DFT results

formula  space group  theory  phonon-limited resistivity at 300 K [μΩ cm]
W2RuPt  P4/mmm  DFT (PBEsol)  11.4
Ni4AgAl5  P4/mmm  DFT (PBEsol)  7.3